Calculated properties

Compound, Symmetry, Theory, Remark, Result
Cu6InO8, Fm-3m, r2SCAN, -, ΔHf -0.9 eV atom⁻¹
InCu2BSe4, "I-4, #82", r2SCAN's bands fitted to HSE06's (with spin-orbit coupling), -, input bandgap (HSE06+SOC) 1.63 eV
InSc2N, "P63/mmc, #194", HSE06, "without scattering by electrons; metallic, and in good metals electrons carry most of the heat; the lattice part leaves out scattering by electrons, so may be too high", electronic thermal conductivity at 300 K from the Wiedemann–Franz law (r2SCAN) 34.00 W m⁻¹ K⁻¹; lattice contribution to the a-axis thermal conductivity at 300 K (HSE06 + BTE) 12.01 W m⁻¹ K⁻¹; lattice thermal conductivity along the b axis at 300 K from the Boltzmann transport equation with HSE06 12.01 W m⁻¹ K⁻¹; c-axis κl at T = 300 K obtained by solving the BTE at the HSE06 level 7.98 W m⁻¹ K⁻¹; HSE06-BTE average κ_lat at 300 K with no isotope scattering 10.68 W m⁻¹ K⁻¹; maximum directional lattice thermal conductivity κ_lat at T = 300 K (BTE with HSE06 force constants) 12.01 W m⁻¹ K⁻¹
SrAl2Ge2, P-3m1, r2SCAN, -, volume 23 Å³/atom